First-principles data

Neutral V_Al (next to 4 As) in trigonal InAlSbAs (P3m1) (supercell size: 36 atoms) was studied in DFT (r2SCAN), where its average outward movement of the atoms coordinating the defect site equals 0.168 Å and its maximum host-atom displacement Δr_max equals 0.287 Å.

Within DFT-PBEsol, neutral Si_Sn (next to 1 Ge and 3 Si) in trigonal SnGeSi (P3m1) (supercell size: 24 atoms) is found to have an average outward movement of the atoms coordinating the defect site of -0.158 Å and a maximum host-atom displacement Δr_max of 0.175 Å.

Within DFT (LDA), a neutral S vacancy in MnS (Fm-3m) (32-atom cell) is found to have an average outward movement of the atoms coordinating the defect site of -0.588 Å and a maximum host-atom displacement Δr_max of 0.588 Å.

Neutral V_Cd in rhombohedral SnCdTe2 (tin cadmium telluride) (R-3m) (supercell size: 28 atoms) was studied in DFT-PBEsol, where its average outward movement of the atoms coordinating the defect site equals 0.024 Å and its maximum host-atom displacement Δr_max equals 0.100 Å.

Neutral V_Zn in trigonal CdZnTe2 (cadmium zinc telluride) (P3m1) (supercell size: 36 atoms) was studied in DFT-PBE, where its average outward movement of the atoms coordinating the defect site equals -0.093 Å and its maximum host-atom displacement Δr_max equals 0.315 Å.

Within DFT (r2SCAN), neutral V_Ti in hexagonal TiC (titanium carbide) (P63/mmc) (supercell size: 32 atoms) is found to have an average outward movement of the atoms coordinating the defect site of 0.107 Å and a maximum host-atom displacement Δr_max of 0.124 Å.

Within DFT-PBE, neutral V_Hg in tetragonal Cs2PdHgI6 (cesium palladium mercury iodide) (I4/mmm) (supercell size: 40 atoms) is found to have an average outward movement of the atoms coordinating the defect site of 0.649 Å and a maximum host-atom displacement Δr_max of 0.649 Å.

Within DFT (r2SCAN), a neutral Si vacancy (next to 4 Si) in SnSi7 (P-43m) (32-atom cell) is found to have an average outward movement of the atoms coordinating the defect site of -0.246 Å and a maximum host-atom displacement Δr_max of 0.516 Å.

A neutral C vacancy (site 1 of 2) in Ti3Ta3Al2C4 (P-3m1) (48-atom cell) was studied in DFT-PBEsol, where its average outward movement of the atoms coordinating the defect site equals 0.050 Å and its maximum host-atom displacement Δr_max equals 0.055 Å.

Neutral V_P in cubic AlIn3P4 (aluminum indium phosphide) (P-43m) (supercell size: 32 atoms) was studied in DFT (r2SCAN), where its average outward movement of the atoms coordinating the defect site equals -0.146 Å and its maximum host-atom displacement Δr_max equals 0.454 Å.

Within DFT (r2SCAN), neutral Ga_Al in monoclinic Li3Al2GaO6 (lithium aluminum gallium oxide) (C2/m) (supercell size: 48 atoms) is found to have an average outward movement of the atoms coordinating the defect site of 0.058 Å and a maximum host-atom displacement Δr_max of 0.059 Å.

Neutral Ge_Sn (site 3 of 4) in trigonal Ge2Sn (P3m1) (supercell size: 36 atoms) was studied in DFT-PBE, where its average outward movement of the atoms coordinating the defect site equals -0.144 Å and its maximum host-atom displacement Δr_max equals 0.155 Å.

Neutral S_Mo (site 1 of 2) in trigonal SnMoS2Se2 (P3m1) (supercell size: 36 atoms) was studied in r2SCAN+rVV10, where its average outward movement of the atoms coordinating the defect site equals 0.196 Å and its maximum host-atom displacement Δr_max equals 0.342 Å.

Neutral C_Mo in rhombohedral MoSiC2 (R3m) (supercell size: 28 atoms) was studied in DFT-PBEsol, where its average outward movement of the atoms coordinating the defect site equals -0.222 Å and its maximum host-atom displacement Δr_max equals 0.337 Å.

Neutral V_As (site 1 of 3) in monoclinic Ga5As3Sb2 (Cm) (supercell size: 30 atoms) was studied in DFT (r2SCAN), where its average outward movement of the atoms coordinating the defect site equals -0.202 Å and its maximum host-atom displacement Δr_max equals 0.797 Å.

Within DFT-PBEsol, neutral V_Co (next to 6 Co, 3 Ge and 4 Si) in monoclinic Co2GeSi (P21) (supercell size: 32 atoms) is found to have an average outward movement of the atoms coordinating the defect site of -0.032 Å and a maximum host-atom displacement Δr_max of 0.097 Å.